* gas-phase reaction between CoCl<sub>2</sub> and CH<sub>3</sub> yielding CoCl and CH<sub>3</sub>Cl by abstraction: ωB97X-D3(BJ) Hirshfeld charge of Co in the first product 0.31 e, C–Cl internuclear separation for the new bond in the second-listed product 1.77 angstrom, Mayer bond order of the new C-Cl bond in the second product 0.97, Hirshfeld atomic charge of C in the second reaction product -0.08 e
* gas-phase abstraction Co(tmeda)Cl2 + H → Co(CH3N(CH2)CH2CH2N(CH3)CH3)Cl2 + H2, tmeda: tetramethylethylenediamine: ωB97X-D3(BJ) (remark: spin-contaminated) Hirshfeld charge of Co in the first product 0.19 e